Calculated properties

formula; symmetry; case; theory; remark; result; experiment
HfO6Pb2Zr; R3m; -; MACE-MPA-0 (machine-learned potential); -; lowest optical phonon at the zone centre (negative if imaginary) -57.50 cm⁻¹; -
ilmenite LiNbO3; -; -; SevenNet-0+D3(BJ) (machine-learned potential); -; lowest optical phonon at the zone centre (negative if imaginary) 154.1 cm⁻¹; -
Sr2HfZrO6; C2/m; -; MACE-MPA-0 (machine-learned potential); -; lowest optical phonon at the zone centre (negative if imaginary) 72.99 cm⁻¹; -
cubic CaF2; -; -; LDA; -; "lowest optical phonon at the zone centre (negative if imaginary) 279.1 cm⁻¹; mean electronic relative permittivity 2.363; long-wavelength refractive index (mean over directions) 1.537; birefringence (extraordinary less ordinary index) 0.000"; "electronic permittivity 2.06 (fluorite, above 10^12 Hz), refractive index 1.434 (fluorite, visible light); CaF2 (Fm-3m): size of the birefringence 0.0025 (evaporated film, from columnar microstructure, optic axis normal to film)"
wurtzite AsGa; P6_3mc; uniaxially strained by +3.6% along [0001]; PBE; -; lowest optical phonon at the zone centre (negative if imaginary) 58.82 cm⁻¹; -
Ag2CaO2; I4_1/amd; -; PBEsol; -; "lowest optical phonon at the zone centre (negative if imaginary) -131.2 cm⁻¹; mean electronic relative permittivity 6.723; long-wavelength refractive index (mean over directions) 2.593"; -
bromellite (BeO); -; ε_biax = +2.4% in the (10-10) plane; revPBE+D3(BJ); doubtful; lowest optical phonon at the zone centre (negative if imaginary) 434.3 cm⁻¹; -
Au2Th; P6/mmm; under 3 GPa; SevenNet-0 (machine-learned potential); -; lowest optical phonon at the zone centre (negative if imaginary) 43.52 cm⁻¹; -
GeO6Si2; C2; uniaxially strained by +2% along [001]; r2SCAN; -; lowest optical phonon at the zone centre (negative if imaginary) 126.2 cm⁻¹; -
ZB AsIn; -; uniaxially strained by -1% along [111]; r2SCAN; -; lowest optical phonon at the zone centre (negative if imaginary) 211.0 cm⁻¹; -
Ge2SiSn; P-4m2; uniaxially strained by +3.6% along [001]; r2SCAN; -; lowest optical phonon at the zone centre (negative if imaginary) 54.98 cm⁻¹; -
InKLaO6Ta; P4mm; -; MACE-MPA-0 (machine-learned potential); -; lowest optical phonon at the zone centre (negative if imaginary) -66.76 cm⁻¹; -
AlVS4; I-4; -; PET-OMat-S (machine-learned potential); -; lowest optical phonon at the zone centre (negative if imaginary) 80.25 cm⁻¹; -
S4TaW; -; 2D sheet, ε_biax = +4.5% in plane; PET-MAD-S 1.6 (machine-learned potential); -; lowest optical phonon at the zone centre (negative if imaginary) 107.7 cm⁻¹; -
Al5Ni; C2/m; -; PET-OMat-S (machine-learned potential); -; lowest optical phonon at the zone centre (negative if imaginary) 112.9 cm⁻¹; -
CdMg2Se6Zn3; P3m1; -; MACE-MPA-0 (machine-learned potential); -; lowest optical phonon at the zone centre (negative if imaginary) 26.13 cm⁻¹; -